Q: What does a mean-field microkinetic model on optB88-vdW//rev-vdW-DF2 (worse than guessing on published processes) give for the Ir(EtCp)(COD)/O3 thermal ALD process for Ir on Ir(100) (doses: 10 Pa for 2 s then 100 Pa for 10 s, with 5 s purges, cod: 1,5-cyclooctadiene) (remark: this model missed its lab check; the model has no sink for the precursor's carbon, so any that stays limits growth; no growth of Ir, with solid IrO2 favoured; that may be false, as this functional puts deposition too far uphill)?
A: The net growth per cycle (GPC) of Ir at 200 °C is 0.00 atoms/nm².

Q: What does a mean-field microkinetic model on r2SCAN+rVV10//rev-vdW-DF2 (worse than guessing on published processes) give for thermal ALD of IrSi on Si-terminated IrSi(011) (axes b < a < c) from Ir(EtCp)(cod), then SiH3Cl (doses: 10 Pa for 2 s then 100 Pa for 10 s, with 5 s purges, cod: 1,5-cyclooctadiene) (remark: this model missed its lab check; growth from the precursor alone may be false; the model has no sink for the precursor's carbon, so any that stays limits growth; some by-products' volatility is assumed; no growth of IrSi, with solid SiC favoured; that may be false, as this functional puts deposition too far uphill)?
A: The net growth per cycle (GPC) of Ir at 200 °C is 0.00 atoms/nm² and the net growth per cycle (GPC) of Si at 200 °C is 0.00 atoms/nm².